Compound	Symmetry	Method	Result
Ba$_5$SnBi$_2$	No. 62	r2SCAN+rVV10	C$_{44}$ 19.0 GPa; C$_{55}$ 12.6 GPa; C$_{66}$ 17.9 GPa
Sr$_2$Pt$_5$Zn$_5$	No. 47	r²SCAN	real part of the dielectric constant at a wavelength of 633 nm -9.2; ε$_2$ at 633 nm 14
Zr$_2$FePdBi$_2$	No. 122	r²SCAN	mean Bader atomic volume of zirconium 16.0 Å^3; mean Bader atomic volume of iron 16.8 Å^3; mean Bader atomic volume of palladium 22.0 Å^3; mean Bader atomic volume of bismuth 28.2 Å^3
NbFe$_2$Pt	No. 123	r²SCAN	saturation magnetic polarisation J$_s$ 0.61 T; spin polarisation at the Fermi level -91 %
KSr$_2$Cd$_2$Sb$_3$	No. 62	r2SCAN+rVV10 shifted to the HSE06 gap	long-wavelength refractive index 3.30; high-frequency dielectric constant 10.9; n at 589 nm 3.94; long-wavelength refractive-index anisotropy 0.074; birefringence at 589 nm 0.099; direct absorption onset at α = 1 μm⁻¹ 1.09 eV
K5NaF6	C2/m	r²SCAN	splitting of the top two valence bands 0.00 eV
Ca$_2$AgGaN	No. 11	HSE06	calculated electronic band gap 0.00 eV
LaAgBr$_4$	No. 12	r2SCAN+rVV10	calculated direct gap E$_g$^dir 2.69 eV